Crystal & Case & Theory & Remark & (-1/-2) charge transition level above the a-ZrO$_{2}$ VBM [eV] \\
\hline
interstitial H near the interface of amorphous ZrO2 on amorphous Al2O3 & 4.2 Å into the amorphous ZrO2 from interface 2, bonded to 1 O at charge +1, bonded to 2 Zr at charge -2 & TASK & one site in one model; the glass itself may hold the carrier; the same calculation in HSE06 missed its lab check & 4.37 \\